DFT results

## slab model of the antipolar orthorhombic Pbca HfO₂ (001) surface (free-standing, 6 cation layers), indexing cell 10.0 × 5.2 × 5.0 Å, biaxial strain: +3%, adsorbates: none
r2SCAN+rVV10 results
remark: not checked against measurements; it may have no barrier to the lower form; only metastable
surface energy (mean of both faces, relative to the equally strained crystal): 2.1 J/m2
energy relative to the bulk monoclinic (P21/c) phase without strain: 709.6 meV per cation
energy above the lowest structure found for this film: 66 meV per cation
magnitude of the difference between its faces' vacuum levels: 0.00 eV

## polar o-phase (Pca21) Hf₀.₅Zr₀.₅O₂ (011) film with 8 layers of metal ions and vacuum on both sides, polar axis ∥ c, Hf–Zr alternating planes, -3% biaxial strain, 1(OH⁻ on +P face + H⁺ on −P face) per 35 Å²
r2SCAN on r2SCAN+rVV10 geometries results
remark: not checked against measurements; it may have no barrier to the lower form; only metastable
surface energy (mean of both faces, relative to the equally strained crystal and free H2O at 0 K): 1.1 J/m2
energy relative to the bulk monoclinic (P21/c) phase without strain and free H2O at 0 K: 448.0 meV per cation